r2SCAN predicts that a (010)-oriented YScFe2CGe2 surface (space group Cm) (3.9 Å film) has a density of states within about 0.2 eV of the Fermi level of 0.596 states/eV per atom.